Calculated properties

Q: What does r2SCAN give for CaScSe2 (P4/nmm)?
A: The reflectance (450 nm) is 13 %, the reflectance (550 nm) is 9 %, the reflectance (633 nm) is 7 % and the reflectance (650 nm) is 10 %.

Task: estimate the r2SCAN result for Hg2TeO5 (Pna2_1, #33).
Answer: mean Bader charge (Hg) 1.13 e, mean Bader charge (Te) 3.39 e and mean Bader charge (O) -1.13 e

Task: estimate the HSE06 result for KNa2H3 (P-3m1, #164).
Answer: theoretical band gap 4.5 eV

Q: What does r2SCAN give for K2RuCl4F2 (C2/m, #12)?
A: The electron mass (along b) is 24 m_e and the electron mass (at 21° from [101]) is 49 m_e.

Task: estimate the r2SCAN+U result for BiNiRhO6 (P4_2nm, #102).
Answer: net magnetic moment 0.0 μB/atom

Q: What does r2SCAN+rVV10 give for C27H29NO6S (P1)?
A: The mean electron effective mass is 6.80 m_e.

Q: What does r2SCAN+U give for NaNp2F8 (P-1, #2)?
A: The resistivity times mean free path along worst axis is 424 ×10⁻¹⁶ Ω m² and the spin polarisation of current is 100 %.

Q: What does r2SCAN+U give for ZnNiVO(PO4)2 (Pnma)?
A: The distance to the next valence band of its spin is 0.00 eV.